DFT (r2SCAN) predicts that Na3Bi2MnS6 [C2/m] has a mean Bader basin volume (Na) of 9.5 Å³, a mean Bader basin volume (Bi) of 21.5 Å³, a mean Bader basin volume (Mn) of 10.8 Å³ and a mean Bader basin volume (S) of 30.7 Å³.
r²SCAN+rVV10 predicts that BiSbTe2 [P3m1] has a mean Bader basin volume (Bi) of 30.1 Å³, a mean Bader basin volume (Sb) of 29.6 Å³ and a mean Bader basin volume (Te) of 38.9 Å³.
DFT (r2SCAN) gives hexagonal InNiLa [P-62m] a mean Bader basin volume (La) of 22.8 Å³, a mean Bader basin volume (Ni) of 20.0 Å³ and a mean Bader basin volume (In) of 24.2 Å³.
DFT (r2SCAN) gives orthorhombic La2P4O13 [C2221] a mean Bader basin volume (La) of 19.0 Å³, a mean Bader basin volume (P) of 2.9 Å³ and a mean Bader basin volume (O) of 17.8 Å³.
DFT (r2SCAN) gives orthorhombic SnIn2TeO8 [Cmmm] a mean Bader basin volume (In) of 11.3 Å³, a mean Bader basin volume (Sn) of 10.5 Å³, a mean Bader basin volume (Te) of 8.7 Å³ and a mean Bader basin volume (O) of 13.4 Å³.
DFT (r2SCAN) gives tetragonal Ga2PtIrSr [P4/nmm] a mean Bader basin volume (Sr) of 17.4 Å³, a mean Bader basin volume (Ir) of 26.8 Å³, a mean Bader basin volume (Pt) of 23.5 Å³ and a mean Bader basin volume (Ga) of 14.4 Å³.
DFT (r2SCAN) predicts that orthorhombic AlCu2Pd6 [Fmmm] has a mean Bader basin volume (Pd) of 16.4 Å³, a mean Bader basin volume (Cu) of 10.8 Å³ and a mean Bader basin volume (Al) of 5.6 Å³.
DFT (r2SCAN) gives monoclinic AlAg [P21/m] a mean Bader basin volume (Ag) of 21.9 Å³ and a mean Bader basin volume (Al) of 11.8 Å³.
DFT (r2SCAN) gives monoclinic NpMn2Li3Se6 [C2/m] a mean Bader basin volume (Li) of 3.9 Å³, a mean Bader basin volume (Mn) of 12.0 Å³, a mean Bader basin volume (Np) of 19.7 Å³ and a mean Bader basin volume (Se) of 32.4 Å³.
DFT (r2SCAN) predicts that VNiRuGa [I-4m2] has a mean Bader basin volume (V) of 9.5 Å³, a mean Bader basin volume (Ni) of 12.2 Å³, a mean Bader basin volume (Ru) of 16.9 Å³ and a mean Bader basin volume (Ga) of 12.0 Å³.
r²SCAN+rVV10 gives monoclinic C12H7N3OS [Cc] a mean Bader basin volume (C) of 9.7 Å³, a mean Bader basin volume (H) of 6.3 Å³, a mean Bader basin volume (O) of 17.8 Å³, a mean Bader basin volume (N) of 18.3 Å³ and a mean Bader basin volume (S) of 25.2 Å³.
r²SCAN+rVV10 predicts that orthorhombic ZrAg2Fr2Se4 [C222] has a mean Bader basin volume (Fr) of 41.2 Å³, a mean Bader basin volume (Ag) of 23.4 Å³, a mean Bader basin volume (Zr) of 15.0 Å³ and a mean Bader basin volume (Se) of 36.0 Å³.
DFT (r2SCAN) gives orthorhombic Pd4Sr3As4 [Pmmm] a mean Bader basin volume (Sr) of 18.4 Å³, a mean Bader basin volume (Pd) of 22.2 Å³ and a mean Bader basin volume (As) of 23.6 Å³.
r²SCAN+rVV10 gives monoclinic TaIn2RbCl8 [P2/m] a mean Bader basin volume (Rb) of 28.7 Å³, a mean Bader basin volume (In) of 30.4 Å³, a mean Bader basin volume (Ta) of 11.0 Å³ and a mean Bader basin volume (Cl) of 31.7 Å³.
DFT (r2SCAN) gives cubic IrNdBa2O6 [Fm-3m] a mean Bader basin volume (Ba) of 23.6 Å³, a mean Bader basin volume (Nd) of 15.4 Å³, a mean Bader basin volume (Ir) of 10.9 Å³ and a mean Bader basin volume (O) of 13.5 Å³.
r²SCAN+rVV10 gives monoclinic In3YCl6 [P21/c] a mean Bader basin volume (Y) of 13.8 Å³, a mean Bader basin volume (In) of 30.0 Å³ and a mean Bader basin volume (Cl) of 32.2 Å³.
DFT (r2SCAN) gives cubic AlAu6Sr2 [Fm-3m] a mean Bader basin volume (Sr) of 17.8 Å³, a mean Bader basin volume (Au) of 26.4 Å³ and a mean Bader basin volume (Al) of 6.1 Å³.
DFT (r2SCAN) gives Nb5Rh6Sn [Cmmm] a mean Bader basin volume (Nb) of 13.6 Å³, a mean Bader basin volume (Rh) of 17.6 Å³ and a mean Bader basin volume (Sn) of 16.2 Å³.
r²SCAN+U gives monoclinic Co2Ag3Cl8 [C2/m] a mean Bader basin volume (Ag) of 18.4 Å³, a mean Bader basin volume (Co) of 13.1 Å³ and a mean Bader basin volume (Cl) of 28.1 Å³.
DFT (r2SCAN) predicts that orthorhombic PtNiMg4La2 [Amm2] has a mean Bader basin volume (La) of 26.6 Å³, a mean Bader basin volume (Mg) of 12.4 Å³, a mean Bader basin volume (Ni) of 37.9 Å³ and a mean Bader basin volume (Pt) of 42.7 Å³.
DFT (r2SCAN) predicts that orthorhombic IrNi2 [Cmcm] has a mean Bader basin volume (Ni) of 10.0 Å³ and a mean Bader basin volume (Ir) of 15.7 Å³.
DFT (r2SCAN) predicts that orthorhombic UNa2TeO7 [Ama2] has a mean Bader basin volume (Na) of 8.7 Å³, a mean Bader basin volume (U) of 14.2 Å³, a mean Bader basin volume (Te) of 8.4 Å³ and a mean Bader basin volume (O) of 15.4 Å³.
DFT (r2SCAN) predicts that tetragonal Ru3Hf2Y [P4/mmm] has a mean Bader basin volume (Y) of 14.1 Å³, a mean Bader basin volume (Hf) of 13.0 Å³ and a mean Bader basin volume (Ru) of 22.1 Å³.
DFT (r2SCAN) gives rhombohedral Zn15Mg2La2 [R-3m] a mean Bader basin volume (La) of 23.0 Å³, a mean Bader basin volume (Mg) of 6.2 Å³ and a mean Bader basin volume (Zn) of 17.5 Å³.
r²SCAN+U gives Mg30NiCrO32 [P4/mmm] a mean Bader basin volume (Mg) of 4.5 Å³, a mean Bader basin volume (Ni) of 8.8 Å³, a mean Bader basin volume (Cr) of 9.2 Å³ and a mean Bader basin volume (O) of 13.9 Å³.
r²SCAN+U predicts that Tl2Fe(SO4)2·6H2O Tutton salt has a mean Bader basin volume (Tl) of 31.1 Å³, a mean Bader basin volume (Fe) of 9.9 Å³, a mean Bader basin volume (H) of 1.7 Å³, a mean Bader basin volume (S) of 3.6 Å³ and a mean Bader basin volume (O) of 17.1 Å³.
DFT (r2SCAN) gives tetragonal Co4BaGe6 [I-42m] a mean Bader basin volume (Ba) of 21.0 Å³, a mean Bader basin volume (Co) of 12.6 Å³ and a mean Bader basin volume (Ge) of 17.6 Å³.
DFT (r2SCAN) gives tetragonal Sn6Rh4Ba [I-42m] a mean Bader basin volume (Ba) of 24.2 Å³, a mean Bader basin volume (Rh) of 20.2 Å³ and a mean Bader basin volume (Sn) of 23.0 Å³.
DFT (r2SCAN) gives orthorhombic InIr2RhMg2Y3 [Amm2] a mean Bader basin volume (Y) of 15.7 Å³, a mean Bader basin volume (Mg) of 6.9 Å³, a mean Bader basin volume (Rh) of 34.0 Å³, a mean Bader basin volume (Ir) of 34.9 Å³ and a mean Bader basin volume (In) of 21.8 Å³.
DFT (r2SCAN) gives orthorhombic Ga2AgBa6 [Immm] a mean Bader basin volume (Ba) of 40.0 Å³, a mean Bader basin volume (Ag) of 60.1 Å³ and a mean Bader basin volume (Ga) of 43.2 Å³.
r²SCAN+U+rVV10 gives triclinic FeCO7S [P-1] a mean Bader basin volume (Fe) of 7.6 Å³, a mean Bader basin volume (C) of 3.3 Å³, a mean Bader basin volume (S) of 3.4 Å³ and a mean Bader basin volume (O) of 15.6 Å³.
r²SCAN+rVV10 predicts that monoclinic MgBa2Cl6 [P21/c] has a mean Bader basin volume (Ba) of 25.9 Å³, a mean Bader basin volume (Mg) of 5.4 Å³ and a mean Bader basin volume (Cl) of 31.5 Å³.